Computed values

RbCsGe2Br6 (#6) | DFT-LDA | mean electron effective mass: 0.53 electron masses